Computed values

r2SCAN gives a neutral In vacancy (site 1 of 4) in In2GaP2As (space group Cm) (36-atom cell) (remark: doubtful: the moment doesn't fit the electron count, so bands are partly filled on this k-mesh) a total magnetic moment per cell of 2.497 μ_B and a largest local spin magnetic moment μ_spin of 0.435 μ_B.